Formula	Symmetry	Case	Functional	Result
ZrSn3Se8	P2/m	-	rVV10	density of states within about 0.4 eV of the Fermi energy 0.348 states/eV per atom; modulus of rigidity (Hill average) 14.32 GPa; aggregate Young's modulus Y (VRH) 37.61 GPa; isotropic Poisson ratio (VRH) 0.313
CuAu	Pmma	-	DFT-HSE06	density of states within about 0.4 eV of the Fermi energy 0.258 states/eV per atom
SnLa4S3	I4/mmm	-	DFT (LDA)	density of states within about 0.4 eV of the Fermi energy 0.487 states/eV per atom
Zr3Te3SSe2	Cm	-	DFT (LDA)	density of states within about 0.4 eV of the Fermi energy 0.263 states/eV per atom; energy relative to the composition-weighted average of Zr3S4Se2 and Zr3Te4Se2 in their Cm forms 8.841 meV/atom
HfNb2C2	C2/m	-	DFT-r2SCAN	density of states within about 0.4 eV of the Fermi energy 0.313 states/eV per atom
ordered Ta1.5Nb2.5Al0.5Ga0.5Ge	P1	-	vdW-DF2	density of states within about 0.4 eV of the Fermi energy 0.746 states/eV per atom; energy relative to the composition-weighted average of Ta8AlGaGe2 and Nb8AlGaGe2 in their P422 forms -2.12 meV/atom
GaRh2Hf	I4/mmm	-	DFT-HSE06	density of states within about 0.4 eV of the Fermi energy 0.446 states/eV per atom
V2CoHfGe2	I4mm	-	DFT-r2SCAN	density of states within about 0.4 eV of the Fermi energy 0.832 states/eV per atom; highest Γ-point phonon frequency of the simulation cell 310.8 cm⁻¹
4Hb-TaS2	P63/mmc	-1% biaxial strain in the (0001) plane	optB88-vdW	density of states within about 0.4 eV of the Fermi energy 0.536 states/eV per atom; E(ε) − E(0) 2.826 meV/atom; average in-plane stress (tensile positive) -2.388 GPa
ordered Hf0.5Zr0.5V5	C2/m	+0.8% biaxial strain in the (001) plane	TM	density of states within about 0.4 eV of the Fermi energy 1.630 states/eV per atom
Al2NiCo2Mo	I4mm	-	optPBE-vdW	density of states within about 0.4 eV of the Fermi energy 0.713 states/eV per atom; spin polarisation near the Fermi level 3.96 %; maximum local spin moment 0.553 μB; energy relative to the composition-weighted average of MoNi3Al2 and MoCo3Al2 in their P4/mmm forms 12.38 meV/atom
ordered Ta0.75Nb0.25Se2	R-3m	-	rVV10	density of states within about 0.4 eV of the Fermi energy 0.535 states/eV per atom